{"compound": "PSb₂Te₃", "space_group": "Cm", "system": "+1% uniaxial deformation along [001], cell otherwise fixed", "method": "rVV10", "calculated band gap Eg [eV]": 0.00}
{"compound": "CsN₂Sb", "space_group": "Fd3̄m", "system": "P = 4 GPa", "method": "LC-ωPBE", "calculated band gap Eg [eV]": 7.72}
{"compound": "HfPt2S6", "space_group": "C2/m", "method": "rev-vdW-DF2", "average volume per atom [Å³ per atom]": 19.8}
{"compound": "Se₂Te₄W₃", "space_group": "P3m1", "method": "r2SCAN+rVV10", "hole effective mass (harmonic mean over directions) [m₀]": 0.632}
{"compound": "intermetallic Mo₃Pd₂", "space_group": "I4/mmm", "method": "r2SCAN", "formation enthalpy [eV atom⁻¹]": 0.07}
{"compound": "C6H12Se2", "space_group": "P-1", "system": "at 1 GPa", "method": "HSE06+D3", "average electron effective mass [m₀]": 2.25}
{"compound": "Ni5Cu7", "space_group": "P3m1", "method": "PBEsol", "cell parameter a [Å]": 2.483, "lattice constant c [Å]": 24.50, "density ρ [g/cm3]": 9.368, "average nearest-neighbor distance [Å]": 2.468, "smallest first-neighbour distance of nickel [Å]": 2.437, "largest Ni–ligand distance in the first coordination shell [Å]": 2.497}
{"compound": "BiO₂ (bismuth oxide)", "space_group": "P4₂/mnm", "system": "initially in the rutile phase", "method": "rSCAN", "remark": "doubtful: it includes the strain energy of another functional's geometry", "formation enthalpy [eV atom⁻¹]": -1.09}
{"compound": "Tl₂BaCd₂Se₄ (thallium barium cadmium selenide)", "space_group": "C2/m", "system": "in the unit cell of Cs₂BaCd₂Se₄", "method": "PBEsol", "average nearest-neighbor distance [Å]": 2.844, "average Tl-site bond length (14 nearest neighbors) [Å]": 3.920}
{"compound": "C₂₀F₁₈", "space_group": "C2", "method": "r2SCAN+D4", "calculated band gap Eg [eV]": 3.52}
{"compound": "intermetallic TaTiPt₁₀", "space_group": "Pmmm", "method": "r2SCAN", "calculated band gap Eg [eV]": 0.00}
{"compound": "C₁₆H₂₄Br₄CuN₂", "space_group": "C2", "system": "in the unit cell of C₁₆H₂₄Cl₄CuN₂", "method": "optB86b-vdW+U", "net magnetization [μB per atom]": 0.02}